First-principles data

According to PBE0-D3(BJ), gaseous ReF2 has an energy of the quartet relative to the sextet of 57.3 kJ/mol and an energy of the broken-symmetry doublet relative to the sextet of 83.9 kJ/mol.
According to PBE0-D3(BJ), gaseous Fe(dmamp)3 (dmamp: 1-dimethylamino-2-methyl-2-propoxo) has an energy of the quartet relative to the sextet of 61.0 kJ/mol.
At the PBE0-D3(BJ) level, gaseous Fe(dmae)3 (dmae: 2-dimethylaminoethoxo) shows an energy of the quartet relative to the sextet of 58.9 kJ/mol.